DFT results

Ag-Pb compound Ag3Pb (Fm-3m)
functional: rSCAN
D(E) averaged from about 0.4 eV below to about 0.4 eV above EF: 0.230 states/eV per atom